Calculated properties

According to r2SCAN+rVV10, the (201) surface of Ni5ZnAl2 in Pbam (no spin) has a work function Φ of 4.95 eV.
At the r²SCAN level, the (331) facet of Au1 In1 Zr1 in F-43m, no. 216 (remark: may be polar) shows a surface energy of 1.70 J/m².